DFT (LDA) gives post-aragonite SrCO3 (space group Pmmn) a calculated lowest direct band-gap energy E_dir of 4.646 eV.

r2SCAN+rVV10 gives Co₃Ge₂ (space group R3̄m, no. 166) a DOS near EF (about ±0.2 eV) of 0.666 states/eV per atom, a spin polarization ratio near the Fermi energy of -18.38 % and a largest atomic spin magnetic moment of 1.049 μB.

PET-OMat-S (machine-learned potential) predicts that MgGePAs (space group R3m, no. 160) has a heat of formation of -0.23 eV per atom.

PET-OMAD-S (machine-learned potential) gives MgBeGe₂As₂P₂ (space group C2, no. 5) an isotropic aggregate VS of 2.984 km s⁻¹ and a Debye temperature ΘD from the average sound velocity of 360.6 K.

LDA+U predicts that CaAl₂GaSi (space group I4mm, no. 107) has a DOS near EF (about ±0.2 eV) of 0.441 states/eV per atom.

MVS gives CoPt₂Sn (space group P4/mmm, no. 123) (remark: not the ground state) a calculated bandgap of 0.00 eV.

DFT-PBEsol gives FeBe₃ (space group P4/mmm, no. 123) (ε_[110] = -0.8%, uniaxial) (remark: not the ground state) a mean atomic volume of 8.2 A^3/atom.

DFT-r2SCAN gives RbAcSe2 (space group P63/mmc) a lowest optical-branch frequency at the BZ center (negative for an imaginary mode) of 25.80 cm^-1, a mean clamped-ion dielectric constant of 4.411, a static refractive index n(0) averaged over directions of 2.100 and a double refraction (ne − no) of -0.211.

DFT-r2SCAN gives zirconium germanate (space group I4₁md, no. 109) (same cell size and shape as ZrPbO₄) a lowest optical-branch frequency at the BZ center (negative for an imaginary mode) of -249.3 cm^-1.

MACE-MPA-0+D3(BJ) (machine-learned potential) predicts that CdHgZn₅S₇ (space group R3m, no. 160) has a heat of formation of -0.72 eV per atom.

PBEsol0 predicts that SrCaSi (space group F4̄3m, no. 216) (remark: without LO-TO splitting) has a maximum zone-center phonon frequency (no LO-TO splitting) of 210 cm^-1.

DFT-PBEsol gives OsRuFe₂P₈ (space group C2/m, no. 12) an incompressibility of 206 GPa.